Calculated properties

reaction Rh(EtCp)(CO)* → Rh(CO)* + (EtCp)* on Rh(111)
functional: rev-vdW-DF2
remark: DFT didn't follow the whole path
breaking Rh-C bond distance at the TS: 2.14 Å
rigid-slab imaginary frequency at the first-order saddle point, given as a positive number: 70 1/cm
total net Bader charge of the adsorbed species in the TS geometry: -0.06 e
ΔZPE‡ (forward): -0.08 eV